otherwise Br-terminated Si(001)-(2×1), reaction AsH3(g) → AsH2* + H* (dissociative adsorption) at the two atoms of one dimer (bare Si and bare Si), 2.36 nm² supercell
functional: RPBE//r2SCAN+rVV10
remark: not checked against measurements
adsorption energy before reaction (negative if bound): -0.42 eV
reaction energy from separated reactants to product: -1.79 eV

amorphous SiO2 surface with an OH density of 4.1 nm⁻², reaction O-H* + Si(nPr)Cl3 → O-SiCl3* + C3H8 (first ligand exchange), 1.45 nm² supercell
functional: ωB97M-V//r2SCAN+rVV10
remark: not checked against measurements; one patch of a glass that a learned potential made
adsorption energy before reaction (negative if bound): -0.87 eV
reaction energy from separated reactants to separated products: -1.43 eV
product-complex energy relative to the separated reactants (products adsorbed, not yet desorbed): -1.76 eV
energy required to desorb the gaseous product: 0.33 eV